DFT results

Calculations on BaZrF6 (Cmme) with r²SCAN+D3(BJ) yield a static k value of 10. With DFT (PBEsol), we obtain for KBiW2O8 (I-4) (on the lattice of AgBiW2O8) a static k value of 24. With DFT (PBEsol), we obtain for La4Si3GeO14 (Pm, monoclinic) a static k value of 11. With DFT (PBEsol), we obtain for BiTaO4 (I41/a) a static k value of 34. As measured, BiTaO4 (phase not stated) has a static permittivity of 43.5 (ceramic, at microwave frequency). Calculations on tellurium dioxide (TeO2) (C2, monoclinic) ((100) biaxial strain, ε = -1.5%) with DFT (PBEsol) (remark: doubtful: it relaxed to a cell whose proportions differ from the given one's by over 8%) yield a static k value of 22. As measured, unstrained TeO2 (P41212) has a static permittivity of 23.4 (single crystal, 298 K). With DFT (PBEsol), we obtain for Fr2AgAuS2 (C2/m, monoclinic) a static k value of 8. With DFT (PBEsol), we obtain for ordered KBr0.5Cl0.5 (Cmmm, orthorhombic) a static k value of 3. With DFT (r2SCAN), we obtain for Ba3SrSbBr5 (Imm2, orthorhombic) a static k value of 9. With DFT (r2SCAN), we obtain for CaPbN2 (I-42d, tetragonal) (remark: doubtful) a static k value of 16. With DFT (r2SCAN), we obtain for CsZnAs (C2/m, monoclinic) (pressure: 1 GPa) a static k value of 10. With DFT (PBEsol), we obtain for BeTlAlSe4 (I-4) (remark: doubtful) a static k value of 13. With DFT (PBEsol), we obtain for Cs2CaCd2Se4 (C2/m, monoclinic) ((010) biaxial strain, ε = -3%) a static k value of 11. Calculations on K2CaCdSb2 (P-4m2, tetragonal) with DFT (PBEsol) (remark: doubtful) yield a static k value of 14. Calculations on CsPb2F5 (I4/mmm) (-0.8% uniaxial strain along [100]) with DFT (r2SCAN) yield a static k value of 19. Calculations on CdN6 (C2, monoclinic) with DFT (PBEsol) yield a static k value of 8. Calculations on Ca2LaNbO6 (R3, rhombohedral) ((0001) biaxial strain, ε = +2%) with DFT (r2SCAN) yield a static k value of 23. Measurements on unstrained Ca2LaNbO6 (P21/c) find a static permittivity of 20.6 (ceramic, at 9.4 GHz). Calculations on In2GaAl2P5 (R3m, rhombohedral) with DFT (PBEsol) (remark: doubtful) yield a static k value of 12. With GAM, we obtain for KAg3TiSe4 (P-43m, cubic) a static k value of 7. With DFT (PBEsol), we obtain for BaZnPH (P3m1, trigonal) a static k value of 17. With DFT (r2SCAN), we obtain for K2CdGeSe4 (I-42m) a static k value of 9. With DFT (r2SCAN), we obtain for ZnO (P3m1) (remark: doubtful) a static k value of 9. In the lab, ZnO (wurtzite, P63mc) shows a static permittivity of 8.5 (averaged). Calculations on In3GaAlP5 (Cm, monoclinic) (pressure: 6 GPa) with DFT (PBEsol) yield a static k value of 12. With DFT (r2SCAN), we obtain for Mg2GaBiO6 (R3) (-1.5% biaxial strain in the (10-10) plane) a static k value of 13. With DFT (r2SCAN), we obtain for Si2Se2SO (C2) a static k value of 7. With DFT (r2SCAN), we obtain for MgB2S4 (I4/m, tetragonal) a static k value of 9. With r²SCAN+D3(BJ), we obtain for RbAlTe2 (C2/c) a static k value of 8. With DFT (PBEsol), we obtain for BeCd2ZnS4 (R3m, rhombohedral) (uniaxial strain ∥ [11-20]: +2.4%) a static k value of 10. With DFT (PBEsol), we obtain for La2Pd2O5 (P4_2/m, tetragonal) (+3% shear, axes [001] and [110]) a static k value of 19. With DFT (PBEsol), we obtain for ordered Mg0.4Zn0.6O (R3m, rhombohedral) (remark: doubtful) a static k value of 8. Calculations on SrPbTeO6 (P312, trigonal) with DFT (PBEsol) yield a static k value of 11. Calculations on Ba2YSbO6 (R-3, rhombohedral) with DFT (PBEsol) yield a static k value of 26. Experiment gives Ba2YSbO6 (cubic, Fm-3m) a static permittivity of 25. With DFT (PBEsol), we obtain for Cs2LiAlCl6 (P-3m1, trigonal) a static k value of 8.